DFT results

Crystal	Symmetry	Case	Functional	Calculated energy gap between occupied and unoccupied states [eV]
trigonal In2Ga2AsSb3	P3m1	selenium on the arsenic site, 1 out of 4	HSEsol	0.000